DFT results

Formula	Space group	System	Functional	Directionally averaged hole effective mass (harmonic mean) [m_e]
rhombohedral B4N3P	R-3m	sheared by +3% between the [1-100] and [11-20] axes	GLLB-SC	1.193